Simulation summary

Within r²SCAN, the 193Ir Mössbauer spectrum of MnIr3Ga2 (Cmmm) is found to have a ⟨δ⟩ relative to Ir metal of -0.88 mm/s.
Within r²SCAN, the 193Ir Mössbauer effect in Ir3Ni2Fe (C2/m) is found to have a ⟨δ⟩ relative to Ir metal of 0.67 mm/s.
Within r²SCAN, the 193Ir Mössbauer effect in AuIr2La4 (Pnma) is found to have a ⟨δ⟩ relative to Ir metal of 3.61 mm/s.
Within r²SCAN, the 193Ir Mössbauer effect in Ir3CrTi4 (P4/mmm) is found to have a ⟨δ⟩ relative to Ir metal of 1.36 mm/s.
Within r²SCAN, the 193Ir Mössbauer spectrum of Y6NiIr5 (Cmmm) is found to have a ⟨δ⟩ relative to Ir metal of 1.56 mm/s.
The 193Ir Mössbauer effect in Ir3Si5 (P21/c) was studied in r²SCAN, where its ⟨δ⟩ relative to Ir metal equals 0.44 mm/s.
The 193Ir Mössbauer effect in Ga4CuIr5 (P4/mmm) was studied in r²SCAN, where its ⟨δ⟩ relative to Ir metal equals -1.17 mm/s.
Within r²SCAN, the 193Ir Mössbauer spectrum of La6RuIr2Pd (R3) is found to have a ⟨δ⟩ relative to Ir metal of 3.38 mm/s.
The 193Ir Mössbauer effect in Ir3Rh3Mo2 (Pm) was studied in r²SCAN, where its ⟨δ⟩ relative to Ir metal equals 0.83 mm/s.
The 193Ir Mössbauer effect in Ga4Ir5La2 (Fmmm) was studied in r²SCAN, where its ⟨δ⟩ relative to Ir metal equals -0.05 mm/s.
The 193Ir Mössbauer effect in Al5Ir6Nb (Immm) was studied in r²SCAN, where its ⟨δ⟩ relative to Ir metal equals -0.05 mm/s.
Within r²SCAN, the 193Ir Mössbauer spectrum of Cr2RhIr5 (Amm2) is found to have a ⟨δ⟩ relative to Ir metal of 0.73 mm/s.
The 193Ir Mössbauer effect in Ir3LuBa4O12 (R-3m) was studied in r²SCAN, where its ⟨δ⟩ relative to Ir metal equals -0.57 mm/s.
The 193Ir Mössbauer effect in Al2CuIr2NiZr2 (P-4m2) was studied in r²SCAN, where its ⟨δ⟩ relative to Ir metal equals 1.32 mm/s.
Within r²SCAN, the 193Ir Mössbauer effect in Ir7Y4Si6 (Im-3m) is found to have a ⟨δ⟩ relative to Ir metal of 0.15 mm/s.
The 193Ir Mössbauer effect in Ga4PdIr3La2 (P-4m2) was studied in r²SCAN, where its ⟨δ⟩ relative to Ir metal equals 0.74 mm/s.